First-principles data

According to r2SCAN on HSE06 geometries, a missing Ga atom in InGaZnO4 (P2/m) (Ga and Zn ordered in rows, charge 0, spin 1/2, about C1 symmetry, nucleus: Ga with 4 O at 1.78 to 1.89 Å, 4.01 Å from the atom with the most spin) (remark: the state is in doubt) has a ⁶⁹Ga nuclear quadrupole coupling eQV_zz/h of -22.6 MHz and a net unpaired spin inside the atomic Voronoi polyhedron of 0.000 electrons.
At the DD-PBE0 on HSE06 geometries level, a Cu-for-Ga substitution in wurtzite GaN (P63mc) (charge +1, spin 3/2, about C3v symmetry, nucleus: Ga with 4 N at 1.93 to 1.97 Å, 3.2 Å from the atom with the most spin, mean of 9 alike) shows a ⁶⁹Ga nuclear quadrupole coupling eQV_zz/h of 9.92 MHz and a net unpaired spin inside the atomic Voronoi polyhedron of 0.001 electrons.